Simulation summary

transition-state theory with Eckart tunneling on r2SCAN-D4//ωB97X-D3(BJ) predicts that the gas-phase ligand exchange Rh(MeCp)(chd) + AlH3 → RhH(chd) + AlH2(MeCp) (chd: 1,3-cyclohexadiene) (remark: not checked against measurements; in ωB97M-V at 300 °C it's limited by the products' separation, so only an upper bound; one step's saddle wasn't found in DFT) has a decadic logarithm of the reaction rate constant in cm³ per molecule per second at 100 °C in the high-pressure limit of -27.5, a decadic logarithm of the reaction rate constant in cm³ per molecule per second at 200 °C in the high-pressure limit of -23.0, a decadic logarithm of the reaction rate constant in cm³ per molecule per second at 300 °C in the high-pressure limit of -20.1 and a decadic logarithm of the reaction rate constant in cm³ per molecule per second at 400 °C in the high-pressure limit of -18.0.

ωB97M-V//ωB97X-D3(BJ) gives the gas-phase dissociative electron attachment e⁻ + n-C5H12 → nPr + C2H5⁻ (parent molecule: pentane) (remark: not checked against measurements) a thermodynamic threshold (T = 0 K) of 3.95 eV.

PBE0-D3(BJ)//ωB97X-D3(BJ) gives the gas-phase dissociation SnCp → Sn + Cp (remark: not checked against measurements; an atom's spin-orbit lowering may be too small) a BDE(0 K) of 2.40 eV.

transition-state theory on CCSD(T)//PBE0-D3(BJ) gives the gas-phase reaction Sn(NEt2)2 → Sn(NHEt)(NEt2) + C2H4 (remark: not checked against measurements) a log10 k_uni (s⁻¹) in the high-pressure limit at 200 °C of -14.8, a log10 k_uni (s⁻¹) in the high-pressure limit at 300 °C of -9.9 and a log10 k_uni (s⁻¹) in the high-pressure limit at 400 °C of -6.4.

r2SCAN-D4//ωB97X-D3(BJ) gives the gas-phase ion-pair formation e⁻ + PhNHMe → Ph⁻ + NHMe⁺ (rearranged) + e⁻ (parent molecule: N-methylaniline) (remark: not checked against measurements) a thermodynamic threshold (T = 0 K) of 9.31 eV.

r2SCAN+rVV10 predicts that one NH3 molecule in hydrogenated amorphous silicon carbide (SiC:H) with 42% H (modelled as Si40C44H60) (at one cell's bottleneck, in a ring of 9 Si and 9 C atoms, centred 1.63 Å from the nearest atom of the undisturbed glass, closest contact H to H 1.81 Å, at the transition state) (remark: the glass is a bond-switching model) has a rigid-host harmonic frequency ω of guest mode 7 (in descending order of frequency) of 760 cm⁻¹, a rigid-host harmonic frequency ω of guest mode 8 (in descending order of frequency) of 630 cm⁻¹, a rigid-host harmonic frequency ω of guest mode 9 (in descending order of frequency) of 390 cm⁻¹, a rigid-host harmonic frequency ω of guest mode 10 (in descending order of frequency) of 370 cm⁻¹ and a rigid-host harmonic frequency ω of guest mode 11 (in descending order of frequency) of 260 cm⁻¹.

r2SCAN+rVV10 gives the reaction Cl(surface) + HF(g) → F(surface) + HCl(g) on partially F-substituted Si(100)-(2×1):Cl (one Cl per dimer atom, 5.1 Cl nm⁻² exchanged for F) (1.18 nm² surface cell) (remark: this method missed its lab check on metals) a mean energy of reaction for building up this coverage from zero of -0.17 eV and an average ΔE of reaction over the coverage range from 3.4 per nm² to the present coverage of -0.16 eV.

ωB97M-V//ωB97X-D3(BJ) gives the GeH₂Cl⁺ + H + 2e⁻ channel in electron ionization of gaseous GeH₃Cl (remark: not checked against measurements) a thermodynamic threshold (T = 0 K) of 11.42 eV.

HSE06 on r2SCAN geometries gives an O atom (bonded to 2 Ga and 1 Zn; to 2 Ga and 2 Zn without the defect; 2.92 Å from the defect) at an O vacancy holding one H (charge +1; as H on metal; the missing O was bonded to 2 Ga and 1 Zn; nearest metals Ga at 1.8 Å, Zn at 2.2 Å, Ga at 2.8 Å, Ga at 3.1 Å and Ga at 3.3 Å) in amorphous Ga-Zn oxide (Ga:Zn = 2:1) (remark: such values missed their lab check; a learned potential made the glass) a ¹⁷O quadrupolar coupling constant C_Q of 5.32 MHz.

r2SCAN+rVV10 predicts that HfCp2Me2 adsorbed on amorphous Si3N4 with 4.3 NH2 and 4.3 NH per nm² (0.86 intact molecules per nm²) (remark: one small patch, and a learned potential made the glass; the surface is metastable, as it has a lower form) has a total Bader charge summed over the adsorbate atoms, net of nuclear charge of 0.00 e and a shift in the local vacuum level above the surface upon adsorption of 0.29 eV.

r2SCAN+rVV10 gives the reaction OH* + Hacac → acac* + H2O (Hacac = acetylacetone (enol)) on wurtzite-structure (B4) CoO(0001) with 5.7 bridging OH per nm², standing in for the native oxide of cobalt (1.40 nm² supercell) (remark: not checked against measurements) a reaction energy with the products still adsorbed, referenced to the separated reactants of -1.67 eV, a ΔEr for non-interacting reactants going to non-interacting products of -0.71 eV and a byproduct desorption energy, E_des of 0.96 eV.

HSE06 (relaxed in HSE06) predicts that H at an interstitial site in amorphous In-Ga-Zn oxide (In:Ga:Zn = 1:3:2 at. ratio) (average over samples, Fermi energy at the conduction band bottom, with respect to ½H₂) (remark: a learned potential made the glass; the activation energy is too high, to judge by measurements) has an E_form,min + E_mig (long-range), charge +1 of 0.69 eV.